Calculated properties

r²SCAN on HSE06 geometries predicts that C on N's site next to a vacancy of N in BN (space group F-43m) (charge +1, spin 1/2, about Cs symmetry, nucleus: B with 3 N at 1.50 Å, with the most spin) (remark: in a test radical the isotropic part was over 25% off the all-electron value) has an a_iso(¹¹B) of 40.7 MHz and a dipolar hyperfine coupling T of ¹¹B (A∥ = a_iso + 2T) of 13.9 MHz.